compound; symmetry; functional; remark; result
CdMnS2; Pmm2; r2SCAN+rVV10; not the ground state; "hole mass (harmonic mean over directions) 0.421 m_e; largest spin moment on one atom 4.432 μB"
NaLiSe; F-43m; r²SCAN; -; hole mass (harmonic mean over directions) 0.783 m_e